Computed values

Crystal  Space group  System  Method  Remark  Result
HfTi6SiC4  P-6m2  silver at the titanium position (site 2 of 3), site fraction 1/24  HSEsol  -  N(E) within ~0.4 eV of EF 0.310 states/eV per atom
Cu6InSn  P-6m2  zinc at the copper position (site 2 of 2), site fraction 1/18  GGA-PBEsol  -  N(E) within ~0.4 eV of EF 0.274 states/eV per atom
Ru2Al3  I4/mmm  Li substituting for Ru, 10% Li  HSE  -  N(E) within ~0.4 eV of EF 0.212 states/eV per atom
Pt2Cu3  C2/m  neutral vacancy on the copper sublattice (site 1 of 2), 30-atom supercell  r²SCAN  -  N(E) within ~0.4 eV of EF 0.603 states/eV per atom
CoAl3  Cmcm  neutral vacancy on the aluminum sublattice (12-fold site), 24-atom supercell  BEEF-vdW  -  N(E) within ~0.4 eV of EF 0.423 states/eV per atom; electron spin polarization in an energy window around EF -1.65 %; net spin magnetization integrated over the cell 0.296 Bohr magnetons; max. atomic spin moment ms 0.203 Bohr magnetons
2H-niobium disulfide  P6_3/mmc  bromine at the sulfur position, 6.25% Br-doped  vdW-DF-cx  doubtful: the cells may differ in a second way, such as a distortion that only some of them made, so their differences needn't come from the stated change  N(E) within ~0.4 eV of EF 0.587 states/eV per atom
SrMg2AuGa  I4mm  neutral vacancy on the gallium sublattice, 25-atom supercell  OFR2  -  N(E) within ~0.4 eV of EF 0.527 states/eV per atom
MgRh3B  C2  cadmium at the magnesium position, site fraction 1/6  r²SCAN+SOC  -  N(E) within ~0.4 eV of EF 0.639 states/eV per atom
Ag3Zn3Al2  C2/m  -  MGGAC  -  N(E) within ~0.4 eV of EF 0.238 states/eV per atom
Ti5Zn2Al  I4/mmm  -  BEEF-vdW  -  N(E) within ~0.4 eV of EF 1.060 states/eV per atom
Mg5Zn4  I4/mmm  Cd substituting for Zn, 1 in 12  BEEF-vdW  -  N(E) within ~0.4 eV of EF 0.357 states/eV per atom
Au6Si  P4/mmm  -  AM05  -  N(E) within ~0.4 eV of EF 0.314 states/eV per atom